Computed values

3C-Ag | EAM (force field) | isotropic shear modulus μ (Hill approximation): 29.86 GPa | Young's modulus (Voigt–Reuss–Hill average): 81.77 GPa | elastic stiffness constant C11: 124.8 GPa | elastic stiffness constant C12: 93.82 GPa | elastic stiffness constant C44: 46.27 GPa | Poisson's ratio (Voigt–Reuss–Hill average): 0.369; vs lab value: shear modulus 28 GPa (single crystal), Young's modulus 78 GPa, C11 124 GPa (fcc, 298 K), C12 93 GPa (cubic, single crystal, 298 K, adiabatic), C44 46 GPa (fcc, single crystal), Poisson's ratio 0.38 (bulk)
PbZnTe2 [R-3m], at 4 GPa | DFT-LDA | N(E) within ~0.2 eV of EF: 0.208 states/eV per atom | average Fermi velocity: 6.729 10⁵ m/s